1. cubic RbNiCl3 (rubidium nickel chloride) (space group No. 221): r2SCAN+U+rVV10 net spin moment 0.00 μ_B/atom
2. monoclinic Be(HCO3)(OH) (space group No. 9): hybrid DFT (HSE06) net spin moment 0.00 μ_B/atom
3. orthorhombic U2O2Cl5 (space group No. 65): r2SCAN+rVV10 net spin moment 0.00 μ_B/atom
4. LiMgF3 (space group R3c): DFT (r2SCAN) net spin moment 0.00 μ_B/atom